Computed values

Formula; Space group; Case; Theory; Remark; Result
Zr₂CrWTa₄C₈; P1̄, triclinic; +1.5% biaxial strain in the (001) plane; MACE-MPA-0 (machine-learned potential); -; "energy relative to the unstrained structure 9.724 meV per atom; average in-plane normal stress (+ tensile, − compressive) 9.057 GPa"
InGaMgO₄; R3m, rhombohedral; -1.6% biaxial strain in the (0001) plane; revTPSS; -; "energy relative to the unstrained structure 5.379 meV per atom; average in-plane normal stress (+ tensile, − compressive) -4.604 GPa"
Hg3ZnSe4; Amm2; +1% biaxial strain in the (100) plane; PBEsol; -; "energy relative to the unstrained structure 1.303 meV per atom; average in-plane normal stress (+ tensile, − compressive) 0.832 GPa"
X2-yttrium oxyorthosilicate; C2/c, monoclinic; +2% biaxial strain in the (001) plane, other dimensions held; SevenNet-l3i5 (machine-learned potential); -; "energy relative to the unstrained structure 9.235 meV per atom; average in-plane normal stress (+ tensile, − compressive) 5.181 GPa"
CdZnO₂; P3m1, trigonal; -0.5% uniaxial strain along [1-100]; MACE-MPA-0 (machine-learned potential); -; "energy relative to the unstrained structure 0.089 meV per atom; σ_uniaxial (tensile > 0) -0.399 GPa"
N-diniobium pentoxide; -; -2.4% biaxial strain in the (001) plane; PET-MAD-S 1.6 (machine-learned potential); -; "energy relative to the unstrained structure 18.03 meV per atom; average in-plane normal stress (+ tensile, − compressive) -8.592 GPa"
zircon-type lanthanum orthovanadate; -; +1.5% biaxial strain in the (001) plane; CHGNet 0.3.0 (machine-learned potential); -; "energy relative to the unstrained structure 2.410 meV per atom; average in-plane normal stress (+ tensile, − compressive) 1.632 GPa"
ScGa₃Al₃N₇; Cm, monoclinic; -1.5% uniaxial strain along [010]; MACE-MPA-0 (machine-learned potential); -; "energy relative to the unstrained structure 2.008 meV per atom; σ_uniaxial (tensile > 0) -3.730 GPa"
Al₂NP; R3m, rhombohedral; +1.6% biaxial strain in the (10-10) plane, other dimensions held; PBEsol+D3; -; "energy relative to the unstrained structure 6.759 meV per atom; average in-plane normal stress (+ tensile, − compressive) 4.306 GPa"
HfTiS₃Se; Pm, monoclinic; +1% biaxial strain in the (100) plane; rev-vdW-DF2; -; "energy relative to the unstrained structure 1.763 meV per atom; average in-plane normal stress (+ tensile, − compressive) 1.504 GPa"
Zr₈V; I4/mmm, tetragonal; +1.5% biaxial strain in the (001) plane; PBEsol; doubtful; energy relative to the unstrained structure 3.568 meV per atom
L1₂-ordered Pt₃Ag; -; +1.5% uniaxial strain along [111]; EAM (force field); -; "energy relative to the unstrained structure 2.236 meV per atom; σ_uniaxial (tensile > 0) 3.070 GPa"
BaSrIrMg; R3m; -1.2% biaxial strain in the (0001) plane; MACE-MPA-0 (machine-learned potential); -; "energy relative to the unstrained structure 2.660 meV per atom; average in-plane normal stress (+ tensile, − compressive) -0.985 GPa"
BaZnSb₂; P4/nmm, tetragonal; +2.4% biaxial strain in the (001) plane; r²SCAN; -; "energy relative to the unstrained structure 9.203 meV per atom; average in-plane normal stress (+ tensile, − compressive) 1.970 GPa"
Co₄PtAl₅; P4/mmm, tetragonal; +1.6% biaxial strain in the (001) plane; SevenNet-l3i5 (machine-learned potential); -; "energy relative to the unstrained structure 3.445 meV per atom; average in-plane normal stress (+ tensile, − compressive) 2.877 GPa"
SrPbGe₂O₆; Fm3̄m, cubic; +0.75% uniaxial strain along [111]; PBEsol; -; "energy relative to the unstrained structure 0.611 meV per atom; σ_uniaxial (tensile > 0) 2.532 GPa"